DFT results

| Compound | System | Method | Remark | Result |
|---|---|---|---|---|
| C dangling bond (backed by three Si, a C adatom over a second-layer C) near the interface of nitrided SiO2 on the polar faces of 4H-SiC | 0.5 Å into the amorphous SiO2 from interface 1, the Si face, (0001), of 4H-SiC against nitrided SiO2, total charge +1, reaction: C-H + H in a bond of the channel → bare C + H2 | HISS | one path at one site in one model; the bonds that change differ from those named; an end point may not be fully relaxed; more than one step, with one saddle converged; the path dips below its end; the same calculation in HSE06 missed its lab check | back-reaction barrier, Eb,rev 1.46 eV |
| otherwise clean silicon (001)-(2×1) surface | reaction H* + H* → H2(g) (recombinative desorption) at facing atoms of two dimer rows (Si-H and Ge-H), periodic surface cell, 2.36 nm² | r2SCAN+rVV10 | this method missed its lab check on barriers; a bare dimer is flat rather than buckled in some state; a spin crossing wasn't calculated; a state with two lone dangling bonds may have a lower, spin-polarized form; its electronic state is in doubt | reverse activation barrier measured from the adsorbed final state 0.42 eV |
| an O vacancy near the interface of amorphous HfO2 on amorphous InGaZnO4 | 6.3 Å into the amorphous InGaZnO4 from interface 1, total charge +2, reaction: H in the O vacancy + H on a nearby anion → the vacancy + H2 | HSE06 | one path at one site in one model; the end was held apart, and is no minimum; the H2 is bound to the site; a doubtful saddle; no saddle lies above both ends; not checked against measurements | back-reaction barrier, Eb,rev 0.00 eV |
| α-cristobalite SiO2(101) surface with a coverage of 4.9 F/nm² | etch step (*O)SiF3 + HF(g) + H2O(g) → *OH + H2O(g) + SiF4(g) (HF breaking the last Si-O back bond, with H2O as the proton's relay; once the site has reacted with 2 HF), supercell cross-section 1.63 nm² | rev-vdW-DF2//r2SCAN+rVV10 | r2SCAN+rVV10 missed its lab check on barriers; a higher saddle may lie on the way; the saddle covers only a later part of the step; the saddle covers only part of the step | E(TS) − E(adsorbed products) 0.71 eV |